Simulation summary

- Nb2Se5 (Pm): r2SCAN+rVV10 (remark: the magnetic order is undecided) magnetic moment per atom 0.13 μB per atom
- orthorhombic Mn2VS4 (Imma): DFT (r2SCAN) (remark: the magnetic order is undecided) magnetic moment per atom 0.86 μB per atom
- cubic Ti8C (Fm-3m): DFT (r2SCAN) magnetic moment per atom 0.00 μB per atom
- Ba3Mo2As4 (C2/m): DFT (r2SCAN) magnetic moment per atom 0.00 μB per atom
- orthorhombic yttrium oxide carbodiimide (Y2O2(CN2)) (Fmmm): DFT (r2SCAN) magnetic moment per atom 0.00 μB per atom
- orthorhombic YCu5S4 (Pnma): r2SCAN+rVV10 magnetic moment per atom 0.00 μB per atom
- monoclinic TaMoO4 (P2/c): DFT (r2SCAN) magnetic moment per atom 0.00 μB per atom
- monoclinic ZrRu2O7 (P21/c): r2SCAN+rVV10 magnetic moment per atom 0.00 μB per atom
- tetragonal Mn2NiGe (I4/mmm): DFT (r2SCAN) (remark: the magnetic order is undecided) magnetic moment per atom 1.91 μB per atom
- hexagonal Ti6Mn9Ga2Si (P6322): DFT-PBEsol magnetic moment per atom 0.00 μB per atom
- monoclinic InMoO3 (P21/c): DFT (r2SCAN) magnetic moment per atom 0.00 μB per atom
- monoclinic La3As4 (P2/c): r2SCAN+rVV10 magnetic moment per atom 0.00 μB per atom